Calculated properties

HSE06 on r²SCAN geometries run on amorphous InGaZnO4 of low density (4.75 g/cm³), Ga atom (bonded to 4 O; 3.30 Å from the defect) at an O vacancy (charge 0; the missing O was bonded to 3 In; nearest metals In at 1.9 Å, In at 2.1 Å, In at 2.4 Å, Ga at 3.3 Å and Ga at 3.6 Å) (remark: such values missed their lab check; a learned potential made the glass; the sign means little, as η is near 1) finished: quadrupole coupling C_Q of ⁷¹Ga = -10.6 MHz
LAK on r²SCAN geometries run on amorphous indium gallium zinc oxide with an atomic ratio of In:Ga:Zn = 1:2:1, Ga atom (bonded to 4 O; 3.92 Å from the defect) at interstitial H (charge -1; as a hydroxyl; nearest metals In at 2.5 Å, In at 2.6 Å, In at 2.6 Å, Ga at 2.9 Å and In at 3.0 Å) (remark: such values missed their lab check; a learned potential made the glass; it may ionize in a larger cell; metals trap two of the electrons, and in HSE06 such forms are almost never as stable as charge +1; includes a lasting rearrangement of the glass) finished: quadrupole coupling C_Q of ⁷¹Ga = -15.8 MHz